BiAg3Se4 (Amm2); SevenNet-0 (machine-learned potential); total energy with respect to the I-42m-ordered phase: -29.34 meV/atom
Ga4GeSb2Te (Fmm2), Fmm2 order; WC (remark: doubtful: it includes the strain energy of another functional's geometry); total energy with respect to the I-42m-ordered phase: 8.567 meV/atom
SnIn4Sb2Se (Ama2); r2SCAN; total energy with respect to the I-42m-ordered phase: 16.41 meV/atom
Bi4Mg2CaSrCs4 (P1); LDA (remark: doubtful: it includes the strain energy of another functional's geometry); total energy with respect to the I-42m-ordered phase: 8.572 meV/atom
HfTi2Pt4Sb4 (Ama2); r2SCAN; total energy with respect to the I-42m-ordered phase: -2.151 meV/atom
Mg2AgAlS4 (Ama2); SCAN0 (remark: doubtful: it includes the strain energy of another functional's geometry); total energy with respect to the I-42m-ordered phase: 40.15 meV/atom
GaCd2AgO4 (Aem2); r2SCAN; total energy with respect to the I-42m-ordered phase: 30.40 meV/atom
ZnCu2GeTe4 (Ama2); r2SCAN; total energy with respect to the I-42m-ordered phase: 1.700 meV/atom
GaHg2NaS4 (P1); HSE06 (remark: doubtful: it includes the strain energy of another functional's geometry); total energy with respect to the I-42m-ordered phase: 26.03 meV/atom
HfCdCu2Se4 (Ama2); r2SCAN; total energy with respect to the I-42m-ordered phase: 75.12 meV/atom
Cd4AsSe2I (C2); LDA (remark: doubtful: it includes the strain energy of another functional's geometry); total energy with respect to the I-42m-ordered phase: -3.367 meV/atom
InCd2NaS4 (Pmm2); LDA (remark: doubtful: it includes the strain energy of another functional's geometry); total energy with respect to the I-42m-ordered phase: 49.39 meV/atom
MgHg2ZnSe4 (C2); MACE-MPA-0 (machine-learned potential); total energy with respect to the I-42m-ordered phase: -5.702 meV/atom
CdCu2GeTe4 (C2); r2SCAN; total energy with respect to the I-42m-ordered phase: 14.14 meV/atom
HfTl2MgTe4 (P4/nbm); r²SCAN50 (remark: doubtful: it includes the strain energy of another functional's geometry); total energy with respect to the I-42m-ordered phase: 5.336 meV/atom
InHg2AgSe4 (P1); GAM; total energy with respect to the I-42m-ordered phase: 4.794 meV/atom
In4AsSb3 (Amm2); r2SCAN; total energy with respect to the I-42m-ordered phase: 8.269 meV/atom
Li2HgBr4 (Aem2); r2SCAN; total energy with respect to the I-42m-ordered phase: 16.64 meV/atom
Hg3MgSe4 (Pc); SCAN (remark: doubtful: it includes the strain energy of another functional's geometry); total energy with respect to the I-42m-ordered phase: -1.697 meV/atom
HgBeGe2As4 (P1); r2SCAN; total energy with respect to the I-42m-ordered phase: 12.18 meV/atom
SnIn2MgAs4 (Aem2); SCAN (remark: doubtful: it includes the strain energy of another functional's geometry); total energy with respect to the I-42m-ordered phase: 10.18 meV/atom
Hg2SeTe (I212121); HSE06 (remark: doubtful: it includes the strain energy of another functional's geometry); total energy with respect to the I-42m-ordered phase: -1.079 meV/atom
MgHgZn2Te4 (Ama2); PBE0 (remark: doubtful: it includes the strain energy of another functional's geometry); total energy with respect to the I-42m-ordered phase: 1.646 meV/atom
Al6Tl4TiHf (Pmm2); HSE06 (remark: doubtful: it includes the strain energy of another functional's geometry); total energy with respect to the I-42m-ordered phase: -0.699 meV/atom